When Al(CH₃)₂Cl/Al₃Ti(110) (Al termination, CH₃CH(CH₃)O precoverage 3.6 nm⁻²) (surface cell area 1.4 nm²) is calculated with rev-vdW-DF2 (remark: this method missed its lab check on clean surfaces; the layer rearranges into a higher form than its reference, and a lower one may exist; an adsorbed state may be short-lived; an adsorbate has partly split; it binds differently on the clean surface), the adsorption energy relative to that on the clean surface (positive = destabilized) is 0.11 eV.
We ran r²SCAN on HSE06 geometries on B on C's site next to Ge on Si's site in 4H-SiC in P63mc (4H polytype, charge +1, spin 1, on the hexagonal site of Si and the quasi-cubic site of C, about C1 symmetry, nucleus: Ge with 3 C at 1.94 to 1.96 Å and 1 B at 2.04 Å, part of the defect, 2.04 Å from the atom with the most spin) (remark: the ground state is unsure) and found that its spin density integrated over the atom's Voronoi cell is 0.072 electrons.
When a recoiling O atom in InGaZnO4 (layered, Ga/Zn-ordered structure, axes b < a < c, bonded to 1 Ga and 3 In, 182-atom cell at 0 K, kicked along [-1 0.76 0.51], 20° from pointing at a bonded neighbour, on a line that passes 0.8 Å from the In atom 2.1 Å ahead, one trajectory after a recoil of 29.7 eV) is calculated with r²SCAN molecular dynamics (remark: may be off, as a trajectory didn't conserve energy well), the PKA kinetic energy at t = 27.4 fs is 9.51 eV, the PKA kinetic energy at t = 42.07 fs is 6.11 eV, the PKA kinetic energy at t = 61.7 fs is 0.56 eV, the PKA kinetic energy at t = 93.06 fs is 0.19 eV, the PKA kinetic energy at t = 141.47 fs is 0.22 eV and the PKA kinetic energy at t = 207.82 fs is 0.21 eV.
We ran HSE06 on the V_La–Si_La pair in hexagonal lanthanum oxide in P3̄m1 (charge -1, spin 1/2, about C1 symmetry, nucleus: La with 7 O at 2.26 to 2.93 Å, 2.51 Å from the atom with the most spin) (remark: this charge is never the stable one) and found that its spin density integrated over the atom's Voronoi cell is -0.005 electrons, its d-projected spin magnetization within the atom's PAW sphere is -0.003 electrons and its f-projected spin magnetization within the atom's PAW sphere is -0.001 electrons.
We ran PBEsol on rescaled r²SCAN geometries on B trapped at a vacancy of Ti in Ti5Si3 in P63/mcm (the lowest of the inequivalent Ti sites, B next to 1 Si and 8 Ti, one Si atom moved from its own site to a site of Ti, including the vacancy's formation, B taken from B2H6 with release of H2, removed Ti referred to the pure element) (remark: not checked against measurements; a site further from the vacancy may bind it more) and found that its solution energy without ZPE correction is 2.66 eV and its solution energy including r2SCAN zero-point energy is 2.30 eV.
When the reaction Ru(dmbd)(CO)3* → Ru(dmbd)(CO)2* + CO* on Ru(10-15) precovered with 1.2 dmbd per nm² (1.69 nm² cell, dmbd: 2,3-dimethylbutadiene) is calculated with harmonic transition-state theory on RPBE//rev-vdW-DF2 (remark: an adsorbed state may be short-lived; only an estimate, as no saddle converged; may be too fast, as any rise to the separated fragments isn't counted), the log10 k_f(200 °C) in s⁻¹ is 13.0, the log10 k_f(300 °C) in s⁻¹ is 13.1 and the log10 k_f(400 °C) in s⁻¹ is 13.0.
When an In atom (bonded to 5 O; to 6 O without the defect; 2.56 Å from the defect) at an O vacancy with one H 2.7 Å away (charge -1; as H on metal; the missing O was bonded to 4 In; the metals nearest to the vacant site are In at 1.9 Å, In at 2.3 Å, In at 2.6 Å, In at 2.7 Å and In at 2.8 Å) in a-In–Ga–Zn–O with cation ratio In:Ga:Zn = 3:1:1 is calculated with r2SCAN (remark: such values missed their lab check, which had only other elements; a learned potential made the glass; it may ionize in a larger cell; metals trap two of the electrons, and in HSE06 such forms are almost never as stable as charge +1), the C_Q(¹¹⁵In) is -273 MHz and the electric field gradient asymmetry parameter is 0.64.
When an O atom (bonded to 1 In and 2 Ga; 2.68 Å from the defect) at an O vacancy (charge +2; the missing O was bonded to 2 In and 1 Ga; nearest metals In at 2.1 Å, In at 2.4 Å, Ga at 2.8 Å, Ga at 3.1 Å and Zn at 3.3 Å) in a-In–Ga–Zn–O with cation ratio In:Ga:Zn = 2:3:1 is calculated with HSE06 on r²SCAN geometries (remark: such values missed their lab check; a learned potential made the glass; includes a lasting rearrangement of the glass), the C_Q(¹⁷O) is 6.77 MHz.
We ran r²SCAN molecular dynamics on the recoil ejection of Mg from the surface of (100) face of MgO with no adsorbed species (kick 50° from the outward normal at a random open azimuth to the Mg atom with 5 Mg-O bonds to the surface, 0.04 Å below the highest atom, 1.41 nm² cell at 0 K, single trajectory after a 18.21 eV recoil) and found that its magnesium height increase Δh at 6.9 fs is 0.52 angstrom, its magnesium height increase Δh at 13.82 fs is 1.04 angstrom, its magnesium height increase Δh at 20.59 fs is 1.55 angstrom, its magnesium height increase Δh at 28.21 fs is 2.06 angstrom, its magnesium height increase Δh at 36.98 fs is 2.56 angstrom and its magnesium height increase Δh at 47.12 fs is 3.03 angstrom.
When a Sn_Hf center in hafnon (hafnium silicate) (charge -1, spin 1/2, about D2d symmetry, nucleus: Sn with 8 O at 2.20 to 2.40 Å, part of the defect and with the most spin) is calculated with r²SCAN on HSE06 geometries (remark: this charge is never the stable one; the isotropic part lacks core polarization), the Fermi contact term of the ¹¹⁹Sn hyperfine interaction is -34763 MHz and the anisotropic part (A∥ − a)/2 of the ¹¹⁹Sn hyperfine interaction is -7.36 MHz.
We ran r2SCAN on an O atom (bonded to 1 Ga and 2 Zn at 1.81 to 1.96 Å) in Ga-Zn-O in the amorphous phase (Ga:Zn at. ratio 5:1) (quenched sample no. 6, free of defects) (remark: such values missed their lab check; a learned potential made the glass) and found that its C_Q(¹⁷O) is 5.33 MHz and its electric field gradient asymmetry parameter is 0.30.
We ran HSE06-D3(BJ)//r²SCAN+rVV10 with a ωB97M-V cluster correction on the reaction Si-H* + InCp → Si-In* + CpH (ligand exchange on a hydrogen-ended surface) on Si(100)-(2×1), with one H on each dimer atom (1.18 nm² cell) (remark: not checked against measurements) and found that its activation energy E_a measured from the adsorbed state is 1.51 eV, its E(TS) − E(separated reactants) is 1.12 eV, its E(TS) − E(adsorbed products) is 0.93 eV and its overall E_a (max. rise from any state to a later state, incl. desorption) is 1.51 eV.
When Ruᵢ diffusion in orthorhombic zirconium disilicide in Cmcm (with b the longest axis and c the shortest) is calculated with r2SCAN (remark: not checked against measurements), the E_m along [100] is 3.73 eV, the upper estimate of the hopping barrier for two-dimensional migration within the (010) plane is 3.77 eV, the upper-bound activation energy for migration in three dimensions is 6.00 eV and the formation energy of the highest transition state for Ru migration, referenced to bulk Ru is 2.71 eV.
We ran HSE06 on a Ge atom (bonded to 3 Ge at 2.45 to 2.46 Å; 3.9 Å from the defect's centre; 0.8 Å into the Ge from the interface) at interstitial H (charge 0; spin moment 1 μB; 2.4 Å into the amorphous GeO2 from the interface) in a stack of GeO₂/Ge(001) stack (remark: one small model of the interface; the H stays a proton, with its electrons on the stack's own atoms) and found that its q_IAO(Ge) in the ground state is 0.01 e.
When Sn on one Si site 5.1 Å below the Si-terminated C49-TiSi₂(021) surface (setting with a < c < b) is calculated with BEEF-vdW on rescaled rev-vdW-DF2 geometries (remark: the same calculation in rev-vdW-DF2 missed its lab check on pure metals; the real surface would probably be partly covered by its own adatoms), the substitution energy referenced to solid α-Sn and solid Si is 1.44 eV.
We ran PBEsol on r²SCAN+rVV10 geometries on Ca/Zr co-doped BaTiO₃ perovskite (6 Ca replacing Ba and 6 Zr replacing Ti per 8 f.u.) (one SQS supercell, zero stress, Cc symmetry, a_pc ≤ b_pc ≤ c_pc) (remark: not checked against measurements) and found that its site-averaged aa component of the Ba Born effective charge tensor is 2.67 e, its average Born effective charge of Ba along the b axis is 2.67 e, its site-averaged BEC of Ba along c is 2.74 e, its site-averaged aa component of the Ca Born effective charge tensor is 2.50 e, its average Born effective charge of Ca along the b axis is 2.50 e and its site-averaged BEC of Ca along c is 2.49 e.
We ran ωB97M-V//r²SCAN+rVV10 on the reaction In* + 3 F* + CH3CN(g) → In vacancy + InF3(CH3CN)(g) at a top In atom (originally bonded to 6 F) on InF3(01-12) (1.17 nm² cell) (remark: not checked against measurements) and found that its ΔE_rxn per atom removed (overall reaction) is 3.73 eV.
When a C atom (in CH3O; bonded to 3 H and O) of the adsorbed product of the step MeOH → OMe* + H* (MeOH dissociates at a bond to H) on InP(110) (clean surface) (0.68 nm⁻² coverage) is calculated with r²SCAN ΔSCF on r²SCAN+rVV10 geometries (remark: not checked against measurements; the product may have lower forms), the C 1s XPS chemical shift from C bound to 3 H and one O in gaseous methanol is -2.53 eV, the initial-state part of the C 1s shift (relative to C bonded to 3 H and O in gaseous MeOH) is -0.52 eV and the final-state (screening) part of the C 1s shift (relative to C bonded to 3 H and O in gaseous MeOH) is -2.01 eV.
We ran PBE0-D3(BJ)//ωB97X-D3(BJ) on the initial complex formed between Ru(CH₂CHCH₂)₂ and HCl in the gas phase before the oxidative-addition step that yields RuH(CH₂CHCH₂)₂Cl (spin-zero state) (remark: not checked against measurements) and found that its 298 K enthalpy referenced to the isolated reactants is -40.7 kJ/mol.
We ran optB88-vdW//rev-vdW-DF2 on Cu(P(CH3)3)(acac) adsorbed on Al-terminated θ-CuAl2(001) precovered with 2.7 CH3CH(CH2)CH3 per nm² (1.83 nm² cell, acac: acetylacetonate) (remark: the same calculation in rev-vdW-DF2 missed its lab check on clean surfaces; the surface itself rearranges; a bond is so stretched that an adsorbate may be little more than its pieces; the layer rearranges into a higher form than its reference, and a lower one may exist; an adsorbed state may be short-lived; it may split as it lands; the search may have missed a lower arrangement of the layer) and found that its adsorption energy E_ads (negative = bound) is -4.13 eV and its adsorption energy relative to that on the clean surface (positive = destabilized) is -0.14 eV.
We ran RPBE on the O-doped asymmetric Σ75 (3 4̄ 0)/(2 1̄1 10) grain boundary (52.2°) in CsCl-type NiAl (lowest-energy configuration found, 3.25 solute atoms/nm²) (remark: not checked against measurements; counted from an added atom in the bulk, though it's lower there on a host's site; a lower structure may exist; may depend on the cell's size) and found that its segregation energy from an interstitial site in bulk NiAl (negative if bound) (mean per solute atom) is -2.46 eV.
We ran PBEsol on HSE06 geometries on the O_N–Li_Al pair in aluminum nitride (charge 0, spin 1/2, about Cs symmetry, nucleus: Li with 3 N at 1.92 to 2.35 Å and 1 O at 2.03 Å, part of the defect, 2.35 Å from the atom with the most spin) and found that its isotropic hyperfine constant a(⁷Li) is -3.67 MHz, its axial component b of the ⁷Li hyperfine tensor (A∥ = A_iso + 2b) is 1.73 MHz and its spin density integrated over the atom's Voronoi cell is 0.024 electrons.
We ran r²SCAN+rVV10 on the reaction AsH2* + H* → AsH* + H2(g) (elimination from an adsorbed fragment; the group's H leaves with the other site's H) at two bonded surface atoms (Ge-AsH2 and Ge-H) on otherwise H-covered Ge(110) (1.36 nm² cell) and found that its ZPE correction to the barrier is -0.09 eV.
When a lone aluminum adatom on otherwise adsorbate-free β-Si₃N₄(0001) is calculated with transition-state theory on HSE06//r²SCAN+rVV10 with r²SCAN+rVV10's prefactor (remark: the same calculation in r2SCAN+rVV10 missed its lab check on barriers; it lies within the top layers, so is no ordinary adatom; the surface is metastable, as it has a lower form), the adatom hop rate per path along the easy diffusion direction at 25 °C is 6.5e-17 s⁻¹, the adatom hop rate per path along the easy diffusion direction at 100 °C is 4.8e-11 s⁻¹, the adatom hop rate per path along the easy diffusion direction at 250 °C is 0.00024 s⁻¹ and the adatom hop rate per path along the easy diffusion direction at 400 °C is 1.2 s⁻¹.
We ran PBEsol ΔSCF on r²SCAN+rVV10 geometries on a Zr atom (in C12H29O4Zr; bonded to 4 O, and to 2 O of the surface) of reacted Zr(OiPr)4 (turned into C12H29O4Zr (with H from the slab, on O)) on α-cristobalite SiO₂ (101) with silanol number α_OH = 4.9 nm⁻² (single silanols) (0.61 nm⁻² coverage) (remark: not checked against measurements; other products may be lower; less sure for a transition metal in a compound) and found that its core-level Zr 3d5/2 binding-energy shift (relative to Zr bonded to 4 O in gaseous Zr(OiPr)4) is 0.03 eV.
We ran PBEsol ΔSCF on r²SCAN+rVV10 geometries on a surface Ti atom (bonded to 5 O, and to O of the adsorbate; 0.7 Å below the adsorbate-free surface's top heavy atom) beside intact adsorbed SiMe3(OMe) on clean (101) face of TiO₂ in the anatase structure (0.86 nm⁻² coverage) (remark: its lab check passed, but had no case like this; its calibration, in a metal, may not carry over; less sure, as electrons probably drifted into a level that the hole pulls down; less sure for a transition metal in a compound) and found that its Ti 2p3/2 binding energy (referenced to the vacuum level of the adsorbate-free surface, calibrated to one measured line) is 463.01 eV.
We ran r²SCAN on HSE06 geometries on the C_O–C_O pair in orthorhombic hafnium oxide in Pca2₁ (charge +1, spin 1/2, on the O site with 4 Hf at a mean 2.18 Å and the O site with 4 Hf at a mean 2.18 Å, about C1 symmetry, nucleus: C with 1 C at 1.31 Å and 4 Hf at 2.23 to 2.58 Å, part of the defect and with the most spin) (remark: the electron may be partly the host's own; in a test radical the isotropic part was over 25% off the all-electron value) and found that its isotropic ¹³C hyperfine coupling constant is 21.0 MHz and its anisotropic ¹³C HFC A_aniso (A∥ = A_iso + 2A_aniso) is 28.1 MHz.
We ran r2SCAN on one impact of a neutral 15 eV Ar atom on initially bare Cu(111), after adding 9.1 Cl per nm² (incident along the normal, on a line that passes 0.84 Å from Cl 1.6 Å above the top and 0.17 Å from Cu 0.4 Å below the top, slab at 0 K) (remark: not checked against measurements; the adsorbed layer starts crowded, so much of this may come from its strain's release; a longer run might end differently; one trajectory, not a mean) and found that its ΔE from the pre-impact slab and free projectile to the relaxed slab and everything that left it, at rest is -2.06 eV.
We ran optB88-vdW//rev-vdW-DF2 on CH₃O adsorbed on the Mo(110) surface precovered with 2.9 × 10^14 (CH₃)₃CN/cm² (surface cell area 1.75 nm²) (remark: the same calculation in rev-vdW-DF2 missed its lab check on clean surfaces) and found that its ΔE_f (vs. CH₄(g), H₂O(g), H₂(g)) is -0.32 eV.
We ran ωB97M-V/SMD//B3LYP-D4 on the oxidation of the Ge–Ge bond in the germanium cluster model GeH₂(GeH₃)–GeH₃ by HO₂⁻ in aqueous solution (no further explicit waters, etchant at 1 mol/L, one-step oxidation) (remark: this method missed its lab check; with so few waters the barrier may be far off; ωB97M-V's barriers for Ge and SiGe are far above those from measured etch rates) and found that its gas-phase electronic term ΔE‡_gas of the Gibbs energy of activation at 25 °C is -117.6 kJ/mol, its implicit solvation term in ΔG‡ (25 °C) is 172.2 kJ/mol, its ΔZPVE term in ΔG‡ (25 °C) is -2.6 kJ/mol, its thermal enthalpy component of the free energy barrier at 25 °C is 2.1 kJ/mol and its entropy correction (-TΔS) to the Gibbs activation energy at 25 °C is 34.6 kJ/mol.
We ran r²SCAN-D4//ωB97X-D3(BJ) on the gas-phase ion-pair formation e⁻ + TiCl3(hfac) → TiCl2(hfac)⁺ + Cl⁻ + e⁻ (hfac: hexafluoroacetylacetonato) (remark: not checked against measurements) and found that its thermochemical threshold at 0 K is 7.30 eV.
When a Hf atom (bonded to 6 O at 2.02 to 2.23 Å; 5.7 Å from the defect's centre; 4.8 Å into the amorphous Hf0.5Zr0.5O2 from the SiO2/Hf0.5Zr0.5O2 interface nearest the channel's upper face) at interstitial H (charge +1; 1.4 Å into the amorphous Hf0.5Zr0.5O2 from the SiO2/Hf0.5Zr0.5O2 interface nearest the channel's lower face) in a stack of Hf0.5Zr0.5O2/SiO2 on Si(001) is calculated with HSE06 (remark: one small model of the interface), the q_IAO(Hf) in the ground state is 1.58 e.